Calculations on RbAlPH (space group P6_3mc) (ε_biax = +3% in the (0001) plane, all other strains zero) with B3LYP+SOC yield a softest optical mode frequency at q = 0 (negative if unstable) of 53.91 1/cm. With PET-OMat-S (machine-learned potential), we obtain for InGaN2 (space group R-3m) (at the lattice parameters of ScGaN2) a softest optical mode frequency at q = 0 (negative if unstable) of 151.5 1/cm. With vdW-DF, we obtain for RhAu (space group I4_1/amd) a softest optical mode frequency at q = 0 (negative if unstable) of 107.7 1/cm. Calculations on titanium diselenide (space group Pbca) with DFT-PBEsol yield a softest optical mode frequency at q = 0 (negative if unstable) of 57.86 1/cm. Calculations on ZrTi2O6 (space group Cm) (at 7.5 GPa) with DFT-PBEsol yield a softest optical mode frequency at q = 0 (negative if unstable) of 122.8 1/cm, an average electronic part of the relative permittivity of 5.958 and a polarization-averaged long-wavelength refractive index of 2.441. With HISS, we obtain for Nb5Fe (space group Cmmm) a softest optical mode frequency at q = 0 (negative if unstable) of 157.5 1/cm. Calculations on zinc-blende magnesium selenide (ε_biax = +3% in the (001) plane, all other strains zero) with DFT (LDA) yield a softest optical mode frequency at q = 0 (negative if unstable) of 251.6 1/cm, an average electronic part of the relative permittivity of 4.784, a polarization-averaged long-wavelength refractive index of 2.187 and an extraordinary minus ordinary refractive index of -0.004. Experiment gives unstrained MgSe (phase not stated) a refractive index of 2.44 (at 589 nm). Experiment gives unstrained MgSe (rock-salt, Fm-3m) an electronic permittivity of 5.95. With DFT-HSE06, we obtain for TlGa2AlAs4 (space group I-42m) a softest optical mode frequency at q = 0 (negative if unstable) of 59.33 1/cm. Calculations on Ba2CuAgCd2S5 (space group Cm) (+2.25% biaxial strain parallel to (001)) with DFT-HSE06 yield a softest optical mode frequency at q = 0 (negative if unstable) of 37.88 1/cm. With DFT-PBEsol, we obtain for Zr4CoCu (space group Cmmm) a softest optical mode frequency at q = 0 (negative if unstable) of 72.99 1/cm. Calculations on VPt (space group P4/mmm) (+4.5% biaxial strain parallel to (100)) with DFT (LDA) yield a softest optical mode frequency at q = 0 (negative if unstable) of 129.9 1/cm. Calculations on Mg3Y6Cu2Ni (space group Cmmm) with DFT-r2SCAN yield a softest optical mode frequency at q = 0 (negative if unstable) of 63.71 1/cm. With DFT-HSE06, we obtain for Pd4AuGaP (space group P4/mmm) a softest optical mode frequency at q = 0 (negative if unstable) of 74.87 1/cm. With DFT (LDA), we obtain for PdGaAl (space group F-43m) a softest optical mode frequency at q = 0 (negative if unstable) of 184.2 1/cm. Calculations on CsRbSr2Bi2 (space group P4mm) with PET-MAD-S 1.6 (machine-learned potential) yield a softest optical mode frequency at q = 0 (negative if unstable) of 35.24 1/cm. With DFT-PBEsol, we obtain for wurtz-stannite AgCd2GaS4 a softest optical mode frequency at q = 0 (negative if unstable) of 37.86 1/cm. With DFT-PBEsol, we obtain for NaHg2AlS4 (space group I-42m) a softest optical mode frequency at q = 0 (negative if unstable) of 20.60 1/cm. Calculations on AgAl7 (space group P4/mmm) with DFT-PBEsol yield a softest optical mode frequency at q = 0 (negative if unstable) of 72.40 1/cm. Calculations on MgCu2Sn2 (space group C2/m) with DFT-HSE06 yield a softest optical mode frequency at q = 0 (negative if unstable) of 73.49 1/cm. Calculations on Co3GeAl2 (space group P4/mmm) with DFT-HSE06 yield a softest optical mode frequency at q = 0 (negative if unstable) of 109.8 1/cm. Calculations on HfZrSi4C6 (space group Cm) with DFT-r2SCAN yield a softest optical mode frequency at q = 0 (negative if unstable) of 111.8 1/cm. With r2SCAN+D3(BJ), we obtain for Bi2OS2 (space group P4/nmm) (ε_biax = +3% in the (001) plane, all other strains zero) a softest optical mode frequency at q = 0 (negative if unstable) of -102.3 1/cm. With DFT-r2SCAN, we obtain for B3N2P (space group I-4m2) (at 10 GPa) a softest optical mode frequency at q = 0 (negative if unstable) of 370.0 1/cm, a κ_l,avg (300 K) of 240.9 W/m·K, a phonon thermal conductivity perpendicular to the c-axis at 300 K of 268.5 W/m·K and an isotropic average of the lattice thermal conductivity tensor at 300 K in the absence of isotopic disorder of 268.4 W/m·K. With PET-OMat-S (machine-learned potential), we obtain for Mo2PtNi (space group I4/mmm) a softest optical mode frequency at q = 0 (negative if unstable) of 125.8 1/cm. Calculations on Fe2Pt (space group Cmmm) (at the lattice parameters of Fe2Co) with MACE-MPA-0 (machine-learned potential) yield a softest optical mode frequency at q = 0 (negative if unstable) of 51.36 1/cm. With r2SCAN+rVV10, we obtain for Ru2CuZn (space group P4mm) a softest optical mode frequency at q = 0 (negative if unstable) of 134.4 1/cm. With HSE06+D3(BJ), we obtain for Hf3Se2 (space group I4/mmm) (+0.5% strain applied along the [110] axis) a softest optical mode frequency at q = 0 (negative if unstable) of 82.11 1/cm. Calculations on Zr2Ge (space group P4/nmm) with DFT-PBEsol yield a softest optical mode frequency at q = 0 (negative if unstable) of 107.4 1/cm. Calculations on MgAcGeBr (space group R-3m) (at 1.5 GPa) with rVV10 yield a softest optical mode frequency at q = 0 (negative if unstable) of 38.14 1/cm. Calculations on Tl7Sn3 (space group C2/m) with DFT-PBEsol yield a softest optical mode frequency at q = 0 (negative if unstable) of 22.18 1/cm. With PET-MAD-S 1.6 (machine-learned potential), we obtain for MoAs2 (space group C2/m) (+1.6% biaxial strain in the (001) plane) a softest optical mode frequency at q = 0 (negative if unstable) of 137.6 1/cm. Calculations on B8 barium oxide with PBEsol+D3(BJ)+SOC yield a softest optical mode frequency at q = 0 (negative if unstable) of 86.65 1/cm.